monoclinic WO3 (P21/c), Pt-for-W substitution by r²SCAN (remark: this charge state isn't settled) -> shortest Pt–O separation, defect charge +4 1.83 Å, Δr(Pt) from the lattice site, q = +4 0.43 Å, shortest Pt–O separation, defect charge +1 1.83 Å, Δr(Pt) from the lattice site, q = +1 0.19 Å, shortest Pt–O separation, defect charge 0 1.82 Å, Δr(Pt) from the lattice site, q = 0 0.20 Å
orthorhombic ordered Mg0.5Zn0.5O (Pmc21), Pt-for-Mg substitution, atomically ordered alloy by r²SCAN -> shortest Pt–O separation, defect charge +3 1.93 Å, Δr(Pt) from the lattice site, q = +3 0.36 Å, shortest Pt–O separation, defect charge +2 2.02 Å, Δr(Pt) from the lattice site, q = +2 0.35 Å, shortest Pt–O separation, defect charge -1 2.04 Å, Δr(Pt) from the lattice site, q = -1 0.74 Å
B-Nb2O5 (C2/c), Pt on Nb's site by HSE06 (remark: this charge state isn't settled) -> shortest Pt–O separation, defect charge +3 1.82 Å, Δr(Pt) from the lattice site, q = +3 0.30 Å